{"compound": "Si dangling bond (backed by three O) with added O near the interface of SiO2 on Si0.75Ge0.25(001) strained to Si", "system": "in the amorphous SiO₂, 3.6 Å away from interface 2", "method": "DFT-HSE06", "remark": "one site in one model; the site was built around H, so may be tight; a lower structure may be missing; the passivant also bonds to other atoms; not checked against measurements", "energy of reaction for passivation, with the atomic chemical potential fixed by O₂ molecules and E_F at the centre of the Si₀.₇₅Ge₀.₂₅ band gap (negative if energy is released) [eV]": -3.23, "passivation reaction energy (negative if exothermic) from H2O, releasing H2 (Fermi level at mid-gap of Si0.75Ge0.25) [eV]": -0.62}
{"compound": "a P vacancy with added O near the interface of Al2O3 on In-terminated InP(001)", "system": "2.0 Å into the InP from interface 1, the upper cation-terminated (001) face of InP against Al2O3", "method": "DFT-r2SCAN", "remark": "one site in one model; includes a wider rearrangement of the stack; not checked against measurements", "energy of reaction for passivation, with the atomic chemical potential fixed by O₂ molecules and E_F at the centre of the InP band gap (negative if energy is released) [eV]": -2.82, "passivation reaction energy (negative if exothermic) from H2O, releasing H2 (Fermi level at mid-gap of InP) [eV]": -0.33}